LaNbSi3 (P63/mmc) by LDA -> density of states within about 0.4 eV of the Fermi level 0.439 states/eV per atom
Nb3Au2 (I4/mmm), Au-site Fe (Fe_Au), 1 in 10 by HISS -> density of states within about 0.4 eV of the Fermi level 0.455 states/eV per atom, spin polarisation near the Fermi level 0.85 %, net spin moment of the cell 2.647 μB, largest spin moment on one atom 3.191 μB
Y2CuAs2 (P63/mmc), Y-site La (La_Y), 1 in 12 by r2SCAN -> density of states within about 0.4 eV of the Fermi level 0.306 states/eV per atom
In4Ga2P3Sb3 (P1) by SOGGA -> density of states within about 0.4 eV of the Fermi level 0.074 states/eV per atom
Ti2Ni2Zn3 (R-3m), Ni-site Mn (Mn_Ni), 1 in 8 by PBEsol -> density of states within about 0.4 eV of the Fermi level 0.555 states/eV per atom
Hf2PdH2 (I4/mmm), neutral Pd vacancy, 25-atom cell by HSE06 -> density of states within about 0.4 eV of the Fermi level 0.466 states/eV per atom
HfTi5Ga6 (Immm), neutral Hf antisite on the Ga site (Hf_Ga) (next to 4 Ga, 2 Hf and 6 Ti), 36-atom cell by BEEF-vdW -> density of states within about 0.4 eV of the Fermi level 0.795 states/eV per atom
Hf3Zr3PdSb2 (P31m), neutral Hf vacancy, 27-atom cell by HSE06 -> density of states within about 0.4 eV of the Fermi level 0.557 states/eV per atom
WAl12 (Im-3), La substituting for W, 1 in 4 by r2SCAN+SOC -> density of states within about 0.4 eV of the Fermi level 0.390 states/eV per atom
BaAg3In4 (P4/mmm) by WC -> density of states within about 0.4 eV of the Fermi level 0.442 states/eV per atom
YWC2 (Pnma) by LDA -> density of states within about 0.4 eV of the Fermi level 0.332 states/eV per atom
PtNi3Si2 (P4mm), Si-site Ge (Ge_Si) (next to 5 Ni and 4 Pt), 1 in 8 by HISS -> density of states within about 0.4 eV of the Fermi level 0.130 states/eV per atom
InSnSb (P3m1), In-site Mg (Mg_In), 1 in 9 by HSE06 -> density of states within about 0.4 eV of the Fermi level 0.379 states/eV per atom
CaCu6As2 (P4/mmm) by HSE06 -> density of states within about 0.4 eV of the Fermi level 0.246 states/eV per atom
MgLaPtGe2 (I-4m2), neutral vacancy on the La sublattice (V_La), 25-atom cell by vdW-DF-cx -> density of states within about 0.4 eV of the Fermi level 0.335 states/eV per atom
La2PtGa (P21/m), neutral vacancy on the Ga sublattice (V_Ga), 32-atom cell by HSE06 -> density of states within about 0.4 eV of the Fermi level 0.708 states/eV per atom
LaPdAl11 (P-1), neutral vacancy on the Al sublattice (V_Al) (next to 9 Al, 2 La and 1 Pd), 26-atom cell by r2SCAN -> density of states within about 0.4 eV of the Fermi level 0.410 states/eV per atom
Sr2CaPd3Sb4 (P-4m2) by HSE03 -> density of states within about 0.4 eV of the Fermi level 0.380 states/eV per atom
Ca3Ir2Si4 (C2/m), neutral Ir antisite on the Ca site (Ir_Ca) (15-fold site), 27-atom cell by HISS -> density of states within about 0.4 eV of the Fermi level 0.280 states/eV per atom
Hf3W3C4Si2 (P3m1), neutral vacancy on the Hf sublattice (V_Hf) (site 3 of 3), 48-atom cell by r2SCAN (remark: doubtful: the cells may differ in a second way, such as a distortion that only some of them made, so their differences needn't come from the stated change) -> density of states within about 0.4 eV of the Fermi level 0.376 states/eV per atom
Sr2Pd4PSb3 (P-4m2), Bi substituting for Sb (4-fold site), 1 in 12 by HSE06 -> density of states within about 0.4 eV of the Fermi level 0.395 states/eV per atom
CaRhGeSi2 (I4mm), neutral vacancy on the Ca sublattice (V_Ca), 25-atom cell by PBEsol -> density of states within about 0.4 eV of the Fermi level 0.423 states/eV per atom
KNa2NiO2 (I4/mmm), neutral K vacancy, 30-atom cell by HSE06 -> density of states within about 0.4 eV of the Fermi level 0.029 states/eV per atom, spin polarisation near the Fermi level -99.32 %, net spin moment of the cell 6 μB, largest spin moment on one atom 1.448 μB
LaMnAl11 (P-1) by v2-sregTM -> density of states within about 0.4 eV of the Fermi level 0.471 states/eV per atom
La4PSe3 (I4/mmm) by PBEsol -> density of states within about 0.4 eV of the Fermi level 0.506 states/eV per atom, shear modulus (Hill average) 40.60 GPa, Young's modulus (Hill average) 103.8 GPa, elastic constant C11 195.9 GPa, elastic constant C12 20.03 GPa, elastic constant C13 20.30 GPa
V2MnCo9 (P4/mmm), Co-site Fe (Fe_Co) (site 1 of 4), 5.56% Fe by r2SCAN (remark: doubtful) -> density of states within about 0.4 eV of the Fermi level 0.878 states/eV per atom, spin polarisation near the Fermi level -53.28 %, net spin moment of the cell 24.42 μB, largest spin moment on one atom 3.030 μB
Co2FeSi (Fm-3m), Si-site Pb (Pb_Si), 1 in 8 by r2SCAN (remark: doubtful) -> density of states within about 0.4 eV of the Fermi level 0.331 states/eV per atom
Au4InSb (P2/c), neutral In antisite on the Au site (In_Au) (site 2 of 2), 24-atom cell by AM05 -> density of states within about 0.4 eV of the Fermi level 0.364 states/eV per atom
Mn2CoIn (F-43m), neutral In antisite on the Mn site (In_Mn) (next to 4 Co and 4 Mn), 32-atom cell by AM05 (remark: doubtful) -> density of states within about 0.4 eV of the Fermi level 0.861 states/eV per atom, spin polarisation near the Fermi level 17.01 %, net spin moment of the cell 10.53 μB, largest spin moment on one atom 3.054 μB
Co4PdNi3 (C2/m) by r2SCAN -> density of states within about 0.4 eV of the Fermi level 0.955 states/eV per atom, spin polarisation near the Fermi level -71.66 %, largest spin moment on one atom 2.028 μB
Fe2Pt (Pnma) by r2SCAN -> density of states within about 0.4 eV of the Fermi level 0.638 states/eV per atom, spin polarisation near the Fermi level -60.11 %, largest spin moment on one atom 3.129 μB
Ca3Ag2Zn (C2/m), Ag-site Cd (Cd_Ag), 1 in 8 by PBEsol -> density of states within about 0.4 eV of the Fermi level 0.706 states/eV per atom